Calculated properties

compound	space group	method	result
Pd$_{3}$AuBi intermetallic	P2$_{1}$/m, #11	r²SCAN	calculated energy gap 0.00 eV
Co$_{8}$Rh$_{2}$Pt intermetallic	C2/m, #12	HSE	calculated energy gap 0.00 eV
Li$_{2}$CaNpBr$_{8}$ (lithium calcium neptunium bromide)	P$\bar{1}$, #2	r²SCAN+U	E$_{f}$ -1.81 eV atom⁻¹
C6H8AgN3O2	P21, #4	r²SCAN+rVV10	shear modulus μ 8.7 GPa; Young's modulus (Y) 23.5 GPa; Poisson's ratio 0.34; D$_{calc}$ 2.38 g/cm³; K 18.8 GPa; universal anisotropy 10